Formula	Space group	Case	Theory	Electron work function [eV]
(100)-oriented Hf₂Nb₃C₂N₃ surface	C2/m	film 9.2 angstroms in thickness	PBEsol	4.52
(010)-oriented Nb₄Ni surface	Fmmm	film 8.6 angstroms in thickness	PBEsol	4.36
(100)-oriented Zr₅GaSn₂ surface	I4/mcm	film 11.1 angstroms in thickness	r2SCAN+SOC	4.09
(11-20)-oriented YAuSi surface	P-6m2	film 10.7 angstroms in thickness	r2SCAN	4.16